Calculated properties

Q: What does r2SCAN+rVV10 give for TiZn2In (P4/mmm)?
A: The elongation of the equilibrium morphology is 1, the flatness of the equilibrium crystal shape is 1.03, the percentage of total facet area from the dominant form in the equilibrium morphology is 36 %, the ⟨γ⟩_Wulff is 1.719 J/m2, the energy of formation of a 5 nm nanocrystal is -0.020 eV atom⁻¹ and the sphericity (Wulff construction) is 0.96.

Task: estimate the r2SCAN+rVV10 result for PbY2O2 (I4/mmm).
Answer: elongation of the equilibrium morphology 1, flatness of the equilibrium crystal shape 1.05, percentage of total facet area from the dominant form in the equilibrium morphology 70 %, ⟨γ⟩_Wulff 0.985 J/m2, energy of formation of a 5 nm nanocrystal -2.671 eV atom⁻¹ and sphericity (Wulff construction) 0.89

Task: estimate the r2SCAN+rVV10 result for DyMoB4 (Pbam).
Answer: elongation of the equilibrium morphology 1.039, flatness of the equilibrium crystal shape 1.03, percentage of total facet area from the dominant form in the equilibrium morphology 34 %, ⟨γ⟩_Wulff 2.93 J/m2, energy of formation of a 5 nm nanocrystal -0.465 eV atom⁻¹ and sphericity (Wulff construction) 0.94

Q: What does r²SCAN give for La3B2N4 (Immm)?
A: The elongation of the equilibrium morphology is 1.25, the flatness of the equilibrium crystal shape is 1.062, the percentage of total facet area from the dominant form in the equilibrium morphology is 42 %, the ⟨γ⟩_Wulff is 1.19 J/m2, the energy of formation of a 5 nm nanocrystal is -1.377 eV atom⁻¹ and the sphericity (Wulff construction) is 0.92.